Computed values

Q: What does DFT-r2SCAN give for KTlI2 (R3m, No. 160) (+4.5% strain along [11-20], no Poisson relaxation)?
A: The strain energy per atom is 4.796 meV per atom and the σ_uniaxial (tensile > 0) is 0.742 GPa.

Q: What does SCAN0 give for half-Heusler ZrCoAs (ε_biax = +2.4% in the (001) plane, all other strains zero)?
A: The strain energy per atom is 22.80 meV per atom and the mean in-plane stress (negative in compression) is 9.344 GPa.

Task: estimate the DFT-r2SCAN result for PNO (I212121, No. 24) (+0.8% uniaxial strain parallel to [100]).
Answer: strain energy per atom 0.241 meV per atom and σ_uniaxial (tensile > 0) 0.796 GPa

Task: estimate the GFN1-xTB (tight binding) result for InGa2P2As (I-4m2) (+1.2% biaxial strain in the (001) plane).
Answer: strain energy per atom 1.881 meV per atom and mean in-plane stress (negative in compression) 1.052 GPa

Task: estimate the DFT (LDA) result for WMo2S5Te (P3m1, No. 156) (-0.5% isotropic strain within the (0001) plane).
Answer: strain energy per atom 0.702 meV per atom and mean in-plane stress (negative in compression) -1.308 GPa

Q: What does AM05 give for ZnAl4As4S (R3m) (+0.8% biaxial strain in the (0001) plane)?
A: The strain energy per atom is 1.288 meV per atom and the mean in-plane stress (negative in compression) is 1.192 GPa.

Task: estimate the DFT (LDA) result for Sr2IrH5 (I4mm, No. 107) (+3.6% uniaxial strain parallel to [001]).
Answer: strain energy per atom 4.645 meV per atom and σ_uniaxial (tensile > 0) 3.187 GPa

Task: estimate the PET-MAD-S 1.6+D3(BJ) (machine-learned potential) result for ordered Mg0.5Cd0.5S0.5Se0.5 (P3m1, No. 156) (+1% isotropic strain within the (0001) plane).
Answer: strain energy per atom 1.330 meV per atom and mean in-plane stress (negative in compression) 0.831 GPa

Q: What does GFN1-xTB (tight binding) give for ordered Ga0.25Al0.75Sb0.25As0.75 (R3m, No. 160) (-3.6% strain along [1-100], no Poisson relaxation)?
A: The strain energy per atom is 5.494 meV per atom and the σ_uniaxial (tensile > 0) is -2.610 GPa.

Q: What does DFT-HSE06 give for Au2In2Sb (P-3m1, No. 164) (-1.5% uniaxial strain parallel to [11-20]) (remark: doubtful: the k-mesh, or the interpolation on it, may be too coarse)?
A: The strain energy per atom is -0.970 meV per atom and the σ_uniaxial (tensile > 0) is 0.511 GPa.

Q: What does SCAN+rVV10 give for moganite (SiO2) (C2/c, No. 15) (+1.5% isotropic strain within the (010) plane)?
A: The strain energy per atom is 1.153 meV per atom and the mean in-plane stress (negative in compression) is 1.351 GPa.

Task: estimate the DFT-PBEsol result for wurtzite CdO (+3% isotropic strain within the (10-10) plane).
Answer: strain energy per atom 6.998 meV per atom and mean in-plane stress (negative in compression) 2.432 GPa

Task: estimate the PET-MAD-S 1.6 (machine-learned potential) result for La7In (Fm-3m, No. 225) (+4.5% strain along [110], no Poisson relaxation).
Answer: strain energy per atom 8.471 meV per atom and σ_uniaxial (tensile > 0) 1.736 GPa

Q: What does PET-MAD-S 1.6 (machine-learned potential) give for orthorhombic Ba2In2O5 (+2.4% strain along [100], no Poisson relaxation)?
A: The strain energy per atom is 4.548 meV per atom and the σ_uniaxial (tensile > 0) is 3.462 GPa.

Task: estimate the r²SCAN+rVV10 result for Ag2WS4 (I-42m, No. 121) (+2% uniaxial strain parallel to [100]).
Answer: strain energy per atom 1.928 meV per atom and σ_uniaxial (tensile > 0) 1.272 GPa

Task: estimate the GFN1-xTB (tight binding) result for wurtzite BP (ε_biax = -3% in the (0001) plane, all other strains zero).
Answer: strain energy per atom 31.74 meV per atom and mean in-plane stress (negative in compression) -15.12 GPa

Q: What does DFT-PBEsol give for Rb2TlInO4 (P2/m, No. 10) (-2% isotropic strain within the (010) plane)?
A: The strain energy per atom is 6.201 meV per atom and the mean in-plane stress (negative in compression) is -3.158 GPa.

Task: estimate the MACE-MPA-0 (machine-learned potential) result for Sc2IrCu (Fm-3m, No. 225) (+2.4% isotropic strain within the (110) plane).
Answer: strain energy per atom 10.53 meV per atom and mean in-plane stress (negative in compression) 3.959 GPa

Q: What does DFT-r2SCAN give for ordered K1.5Rb0.5GeAs2 (Cm, No. 8) (+2% uniaxial strain parallel to [100])?
A: The strain energy per atom is 1.210 meV per atom and the σ_uniaxial (tensile > 0) is 0.609 GPa.

Task: estimate the rev-vdW-DF2 result for wurtzite InAs (P63mc) (+1.6% uniaxial strain along [0001]).
Answer: strain energy per atom 1.991 meV per atom and σ_uniaxial (tensile > 0) 1.369 GPa

Task: estimate the PET-OMat-S (machine-learned potential) result for Ba3Sb2O8 (R-3m, No. 166) (-2.4% isotropic strain within the (0001) plane).
Answer: strain energy per atom 6.300 meV per atom and mean in-plane stress (negative in compression) -2.401 GPa

Task: estimate the SOGGA result for K2NiF4-type Ca2SiO4 (I4/mmm, No. 139) (+3% isotropic strain within the (100) plane).
Answer: strain energy per atom 17.64 meV per atom and mean in-plane stress (negative in compression) 8.802 GPa

Task: estimate the TM result for GaN (+2% isotropic strain within the (10-10) plane).
Answer: strain energy per atom 9.840 meV per atom and mean in-plane stress (negative in compression) 6.061 GPa

Task: estimate the EAM (force field) result for Ni5Al3 (Cmmm, No. 65) (+2% isotropic strain within the (010) plane).
Answer: strain energy per atom 7.768 meV per atom and mean in-plane stress (negative in compression) 5.395 GPa

Q: What does Stillinger-Weber (force field) give for Cd5HgSe4Te2 (P3m1, No. 156) (+4.5% strain along [11-20], no Poisson relaxation)?
A: The strain energy per atom is 14.73 meV per atom and the σ_uniaxial (tensile > 0) is 3.438 GPa.

Q: What does MACE-MPA-0 (machine-learned potential) give for Mo2GaC MAX phase (P63/mmc, No. 194) (+1% isotropic strain within the (0001) plane)?
A: The strain energy per atom is 2.003 meV per atom and the mean in-plane stress (negative in compression) is 2.390 GPa.

Q: What does DFT-PBEsol give for NaYSeTe (I212121, No. 24) (+1.6% isotropic strain within the (001) plane)?
A: The strain energy per atom is 3.714 meV per atom and the mean in-plane stress (negative in compression) is 1.180 GPa.

Task: estimate the WC result for BeTe (F-43m) (+1.2% biaxial strain in the (110) plane).
Answer: strain energy per atom 2.552 meV per atom and mean in-plane stress (negative in compression) 1.576 GPa

Q: What does DFT-PBEsol give for AgSn2 (Fm-3m, No. 225) (+0.8% isotropic strain within the (111) plane)?
A: The strain energy per atom is 0.470 meV per atom and the mean in-plane stress (negative in compression) is 0.114 GPa.

Q: What does DFT-PBEsol give for Li3Cl2At (Imm2) (+1.2% biaxial strain in the (001) plane)?
A: The strain energy per atom is 0.194 meV per atom and the mean in-plane stress (negative in compression) is 0.104 GPa.

Task: estimate the DFT-PBEsol result for tetragonal PbTiO3 (P4mm) (-2% uniaxial strain along [100]).
Answer: strain energy per atom 1.684 meV per atom and σ_uniaxial (tensile > 0) -2.011 GPa

Task: estimate the PET-OMAD-S (machine-learned potential) result for CsAuSe3 (C2/c) (+2.4% shear strain between [001] and [010]).
Answer: strain energy per atom 0.252 meV per atom and shear stress σs 0.115 GPa